A Cl atom (bonded to Cl) of intact adsorbed Cl2 on bare (0001) β-Si3N4 (coverage = 0.67/nm2) was studied in r2SCAN+rVV10 (remark: the surface is metastable, as it has a lower form; at best metastable, as a reacted form is lower), where its r(Cl-Cl) equals 2.14 Å and its height h above the top non-H atom of the adsorbate-free slab equals 2.9 Å.